Within PBEsol, molybdenum at the (20-21)[1-210] symmetric tilt grain boundary in hcp ruthenium (one solute per 0.72 nm² of boundary area) (remark: the same calculation in r2SCAN missed its lab check) is found to have an energy change on moving the solute from a substitutional site in bulk Ru to the most stable segregation site of -0.22 eV.
Within r²SCAN+rVV10//rev-vdW-DF2, A15 Nb3Al (#223) (remark: not checked against measurements) is found to have a Gf at 200 °C (harmonic phonon calculation) of -0.220 eV/atom, a Gf at 300 °C (harmonic phonon calculation) of -0.220 eV/atom and a Gf at 400 °C (harmonic phonon calculation) of -0.220 eV/atom.
A Ga atom (bonded to 5 O; 2.44 Å from the defect) at interstitial H (charge +1; as a hydroxyl; nearest metals Ga at 2.4 Å, Zn at 2.5 Å, Zn at 2.6 Å, In at 2.9 Å and Zn at 2.9 Å) in a-InGaZnO4 model prepared by cooling at 270 K/ps was studied in HSE06 on r²SCAN geometries (remark: such values missed their lab check; a learned potential made the glass; includes a lasting rearrangement of the glass), where its C_Q(⁷¹Ga) equals 23.0 MHz.
Within r²SCAN+rVV10, the 4-formula-unit SrTiO3 perovskite supercell with 1 Hf substituted for Ti (P2 film in (001) orientation, strained +3% along both in-plane directions) (remark: not checked against measurements; for one orientation of the dopants) is found to have a CN_eff(Hf) of 5.9, a maximum hafnium offset with respect to its site in the ideal structure of 0.09 Å, an average bond length at the Ti sites of 1.936 Å, a minimum bond length around Ti of 1.848 Å, a CN_eff(Ti) of 5.2 and a maximum titanium offset with respect to its site in the ideal structure of 0.23 Å.